DFT results

formula, symmetry, system, method, mean interatomic distance between selenium and its 6 nearest neighbouring atoms [Å], mean interatomic distance between sulfur and its 6 nearest neighbouring atoms [Å]
monoclinic ordered TiSe₀.₅S₀.₅, P2₁/c, "(2,2) superlattice", GGA-PBEsol, 2.583, 2.482